| compound | space group | system | experiment | functional | remark | result |
|---|---|---|---|---|---|---|
| BiPd3Ca2 | R-3m | neutral Pd-on-Bi antisite (Pd_Bi), 24-atom simulation cell, with respect to the elemental phases | - | rev-vdW-DF2 | doubtful: it includes the strain energy of another functional's geometry | formation energy -0.86 eV |
| NiIrTiSc | F-43m | (110) face, 4.4 Å slab | - | rMS-RPBEl | - | density of states within about 0.2 eV of the Fermi level 0.945 states/eV per atom |
| AgAu3 | Pmm2 | neutral Ag vacancy (V_Ag), 32-atom supercell | - | DFT-PBEsol | - | density of states within about 0.4 eV of the Fermi level 0.278 states/eV per atom |
| Sn3Cu2Au | P-3m1 | Sn-site Al (Al_Sn) (site 2 of 3), 1 out of 18 | - | DFT (r2SCAN) | - | density of states within about 0.4 eV of the Fermi level 0.314 states/eV per atom |
| Cd2Pb4Se5Te | P-3m1 | (10-10) face, 11.0 Å slab | - | optB88-vdW | - | ionization energy 5.27 eV |
| InBa2 | Pnma | (100) face, 15.7 Å slab | - | DFT-PBEsol | - | surface energy 0.48 J/m² |
| Al4GaInAs6 | Pm | Al-site Zn (Zn_Al) (site 2 of 4), 1 out of 16 | - | hybrid DFT (HSE06) | - | calculated widest gap near the Fermi level 1.770 eV; calculated gap between filled and empty levels 0.000 eV |
| ordered AlAs0.2Sb0.8 | Imm2 | - | - | MACE-MPA-0 (machine-learned potential) | - | elastic Debye temperature 275.2 K |
| NpS | Fm-3m | (001) surface, 8.1 Å film | - | MVS | - | work function 2.15 eV |
| Cd5S3Te2 | Imm2 | (100) surface, 6.5 Å film | - | hybrid DFT (HSE06) | - | mean distance to the nearest neighbour 2.554 Å; distance between the film's outermost nuclei 5.067 Å; shortest distance between two atoms 2.470 Å |
| ordered InP0.5Sb0.5 | P3m1 | neutral P vacancy (V_P) (site 1 of 3), 36-atom simulation cell, with respect to the elemental phases | - | vdW-DF3-opt2 | doubtful: it includes the strain energy of another functional's geometry | formation energy 1.33 eV |
| TiCo | Pnma | (010) surface, 8.1 Å film | - | DFT (r2SCAN) | - | surface energy 2.50 J/m² |
| Mg4Pt5Cu | P4/mmm | (101) surface, 11.6 Å film | - | DFT-PBEsol | - | work function 3.93 eV |
| LaBa4O5 | I4 | (100) face, 17.1 Å slab | - | HSEsol | - | density of states within about 0.2 eV of the Fermi level 0.207 states/eV per atom |
| Cu6Pt | R-3 | - | - | hybrid DFT (HSE06) | - | calculated band gap 0.00 eV |
| SrCu | P63/mmc | Pd substituting for Cu (site 2 of 2), 1 in 16 | - | DFT (r2SCAN) | - | density of states within about 0.4 eV of the Fermi level 0.551 states/eV per atom |
| γ-nickel orthosilicate | - | Ni-site Cd (Cd_Ni), 1 out of 8 | - | r2SCAN-L | - | calculated widest gap near the Fermi level 1.568 eV; calculated gap between filled and empty levels 1.568 eV |
| Fe3Si | P63/mmc | (0001) surface, 4.1 Å film | - | vdW-DF-C09 | - | density of states within about 0.2 eV of the Fermi level 1.063 states/eV per atom; spin polarisation near the Fermi level 11.95 %; largest spin moment on one atom 1.864 μB |
| SnAu2Mg | Fm-3m | (110) face, 7.1 Å slab | - | MVS | - | calculated band gap 0.00 eV |
| Al2PtBa | R3m | (11-20) face, 8.7 Å slab | - | DFT-PBEsol | - | surface energy 0.93 J/m² |
| SrAgO2 | P4/mmm | Mn substituting for Ag, 1 in 8 | - | DFT (r2SCAN) | - | density of states within about 0.4 eV of the Fermi level 0.118 states/eV per atom; spin polarisation near the Fermi level 4.56 %; net spin moment of the cell 3.908 μB; largest spin moment on one atom 3.280 μB |
| Sn4Ge4Se5Te3 | Pm | - | - | DFT (LDA) | - | hole mass (harmonic mean over directions) 0.366 m_e |
| AgAuSr | P-6m2 | (11-20) face, 9.4 Å slab | - | DFT (LDA) | doubtful | work function 3.34 eV |
| NbRu3 | P63/mmc | (0001) surface, 8.7 Å film | bulk NbRu3 (phase not stated): band gap 0 eV (a metal, no gap) | HSEsol | - | calculated band gap 0.00 eV |
| PdFeSb4 | P21/c | (010) face, 9.5 Å slab | - | HISS | doubtful: the cells may differ in a second way, such as a distortion that only some of them made, so their differences needn't come from the stated change | density of states within about 0.2 eV of the Fermi level 0.303 states/eV per atom |
| ScSbSe2Te | Cm | - | - | rVV10 | - | calculated smallest direct gap 0.529 eV |
| ordered Ta0.5Nb0.5N | Imm2 | (100) face, 7.2 Å slab | - | DFT-PBEsol | - | surface energy 3.61 J/m² |
| CdTbRbTe3 | Cmcm | - | - | DFT (r2SCAN) | not the ground state | largest spin moment on one atom 5.779 μB |
| BaYPt2 | P4/mmm | - | - | DFT (r2SCAN) | - | density of states within about 0.2 eV of the Fermi level 0.431 states/eV per atom; mean Fermi velocity 6.080 10⁵ m/s |
| Al (aluminum) | - | slab model of the (10-11) surface, film thickness ~11 Å | - | DFT-PBEsol | - | lattice constant a 2.840 Å; lattice constant b 10.56 Å; mean distance to the nearest neighbour 2.827 Å; height between the outermost atoms 9.028 Å |
| SnMgSi2O7 | C2 | Si-site Ge (Ge_Si), 1 out of 6 | - | hybrid DFT (HSE06) | doubtful: it includes the strain energy of another functional's geometry | substitution energy 3.56 eV |
| Fe2PdNi6 | C2/m | - | - | EAM (force field) | without LO-TO splitting | highest zone-center phonon 286 cm⁻¹ |